According to r2SCAN+rVV10, rhombohedral Sc-Mg-In compound Sc3Mg3In2 (R3m, #160) has a magnetic moment per atom of 0.11 Bohr magnetons per atom. At the vdW-DF3-opt2 level, Pb2Bi2Te5 (P-3m1) shows a volume per atom of 34.5 Å3/atom.